When initially bare NiAl(110), after adsorbing 17.3 Cl per nm² (0.92 nm² cell) is calculated with r2SCAN+rVV10 (remark: a rebuilt layer, which a real surface needn't reach), the number of broken back bonds in the cell is 22.

When the gas-phase reaction Rh(Me-amd)(cod) + H2 → RhH(cod) + HMe-amd (Me-amd: N,N'-dimethylacetamidinato, cod: 1,5-cyclooctadiene) is calculated with transition-state theory on ωB97M(2)//PBE0-D3(BJ) (remark: not checked against measurements; the saddle lies below the separated products; oxidative addition wasn't searched), the log10 of the rate per molecule in s⁻¹ under 100 Pa of the co-reactant (200 °C) is -6.5, the log10 of the rate per molecule in s⁻¹ under 100 Pa of the co-reactant (300 °C) is -3.6 and the log10 of the rate per molecule in s⁻¹ under 100 Pa of the co-reactant (400 °C) is -2.5.

When the bond scission of adsorbed HN(CH₃)₂ that gives CH₃NHCH₂* and H* on ruthenium (0001) is calculated with harmonic transition-state theory on RPBE//rev-vdW-DF2, the log10 of the forward rate constant in s⁻¹ (200 °C) is 5.5, the log10 of the forward rate constant in s⁻¹ (300 °C) is 6.7, the log10 of the forward rate constant in s⁻¹ (400 °C) is 7.6, the log10 of the backward rate constant in s⁻¹ (300 °C, per site at unit coverages) is 5.5 and the log10 of the reaction probability per collision from the gas (300 °C) is -7.1.

When Pbca-HfO₂ (antipolar orthorhombic polymorph) (on a (001) polar-phase template at -3% epitaxial strain, each phase in its own minimum-energy orientation) is calculated with GGA-PBEsol (remark: not checked against measurements), the shortest edge of the pseudocubic cell is 4.867 Å, the middle edge of the pseudocubic cell is 5.071 Å and the longest edge of the pseudocubic cell is 5.260 Å.

When an In atom (bonded to 5 O at 2.12 to 2.18 Å) in amorphous In₂O₃ (a-In₂O₃) (pristine, quenched model 1) is calculated with r2SCAN with semicore states (remark: such values missed their lab check, which had only other elements; a learned potential made the glass; the sign means little, as η is near 1), the quadrupole coupling C_Q of ¹¹⁵In is 169 MHz.

We ran rev-vdW-DF2 on adsorbed NH₂NH on Rh(111) with preadsorbed NH at 4.0 per nm² (supercell area of 1.01 nm²) and found that its shortest bond from adsorbate N to surface Rh is 2.08 Å, its N-H bond length within the adsorbate is 1.03 Å and its N-N bond length within the adsorbate is 1.44 Å.

We ran LAK on r2SCAN geometries on an H atom (neighbours Zn at 1.66 Å (which has 3 O), In at 2.03 Å (5 O); nearest O at 2.49 and 2.69 Å) at an O vacancy holding one H (charge -1; as H on metal; the missing O was bonded to 2 In and 2 Zn; nearest metals Zn at 1.6 Å, Zn at 2.2 Å, In at 2.3 Å, In at 2.6 Å and Zn at 3.1 Å) in amorphous InGaZnO₄ (a-InGaZnO₄) (remark: such values missed their lab check, which had only other elements; a learned potential made the glass; it may ionize in a larger cell; metals trap two of the electrons, and in HSE06 such forms are almost never as stable as charge +1; includes a lasting rearrangement of the glass) and found that its quadrupole coupling C_Q of ²H is 0.047 MHz and its field-gradient asymmetry η is 0.69.

When SiH₂CH₃* → CH₃* + SiH₂* on the Sc/Si-terminated ScSi(010) surface (lattice parameters c < a < b) is calculated with RPBE//rev-vdW-DF2 (remark: the program warned about an electronic state), the activation barrier from the adsorbed reactant is 0.98 eV.

We ran r2SCAN on HSE06 geometries on the F–F complex (F(O)–F(O)) in α-quartz silica (space group P3₂21) (charge -1, spin 1/2, about C1 symmetry, nucleus: Si with 4 O at 1.58 to 1.63 Å, 3.14 Å from the atom with the most spin) (remark: this charge is never the stable one; the isotropic part lacks core polarization) and found that its isotropic ²⁹Si hyperfine coupling a is -29.9 MHz and its axial ²⁹Si hyperfine coupling b (A∥ = a + 2b) is -1.80 MHz.

When a Zn atom (bonded to 4 O; 2.35 Å from the defect) at interstitial H (charge -1; as a hydroxyl; nearest metals Zn at 2.3 Å, Zn at 2.5 Å, Zn at 2.7 Å, In at 2.7 Å and In at 2.8 Å) in a-In–Ga–Zn–O with cation ratio In:Ga:Zn = 4:2:3 is calculated with r²SCAN (remark: not checked against measurements; a learned potential made the glass; it may ionize in a larger cell; metals trap two of the electrons, and in HSE06 such forms are almost never as stable as charge +1; without the cell's charged background, about 0.2 eV higher per unit of positive charge; with the core hole its sign may differ), the initial-state Zn 1s binding-energy shift (relative to its element's mean in the defect-free film) is 0.38 eV and the initial-state Zn 1s binding-energy shift (relative to the same atom without the defect) is 0.27 eV.

We ran B2GP-PLYP-D3(BJ)//ωB97X-D3(BJ) on the gas-phase dissociative electron attachment e⁻ + Si(SiH3)F2 → Si(SiH3)F⁻ + F (remark: not checked against measurements) and found that its thermochemical threshold energy at 0 K is 4.18 eV.

We ran DD-r2SCAN on an In vacancy in CuAu-I ordered In₀.₅Ga₀.₅As (total spin moment of 2 μB in the -1 charge state and 1 μB in the -2 charge state) and found that its transition level above valence band (-1/-2) is 0.51 eV and its transition level below conduction band (-1/-2) is 0.14 eV.

We ran r²SCAN on an O atom (neighbours In at 2.11 Å (which has 5 O), Ga at 2.12 Å (5 O), Zn at 2.18 Å (5 O), In at 2.24 Å (3 O); 2.36 Å from the defect) at an O vacancy holding one H (charge -1; as H on metal; the missing O was bonded to 2 In, 1 Ga and 1 Zn; nearest metals In at 2.0 Å, In at 2.2 Å, Ga at 2.2 Å, Zn at 2.3 Å and Ga at 3.5 Å) in amorphous In-Ga-Zn oxide (In:Ga:Zn = 1:3:2) (remark: such values missed their lab check; a learned potential made the glass; metals trap two of the electrons, and in HSE06 such forms are almost never as stable as charge +1) and found that its quadrupole coupling C_Q of ¹⁷O is -3.04 MHz and its field-gradient asymmetry η is 0.55.

We ran PBE0-D3(BJ) on gaseous SnEt2 and found that its Sn-C distance (centre to ligand) is 2.199 Å, its intrinsic atomic orbital charge on the central Sn is 0.60 e and its Bader charge on the central Sn is 0.86 e.

When substitutional Si_(1−x)As_x (Fd-3m, x = 3.12%, [As] = 1.5×10²¹ cm⁻³) (neutral dopants in a periodic supercell, undoped r2SCAN lattice parameters, without SOC) is calculated with LAK on r2SCAN geometries (remark: the same calculation in HSE06 missed its lab check), the Fermi level above the valence band edge is 1.460 eV, the optical effective mass of the electrons is 0.394 m_e and the unscreened plasma energy is 2.33 eV.

When Ba-doped SrTiO₃ perovskite (4 Ba replacing Sr per 8 f.u.) (one quasi-random cell, (001) film at +2% biaxial strain, space group Ama2, pseudocubic axes a ≤ b) is calculated with LDA (remark: not checked against measurements; for one orientation of the dopants), the lattice constant a is 3.979 Å, the lattice constant b is 3.979 Å, the lattice constant c is 3.846 Å, the volume per formula unit is 60.89 Å³ and the mean bond angle at the anions that join octahedra is 172.2 degrees.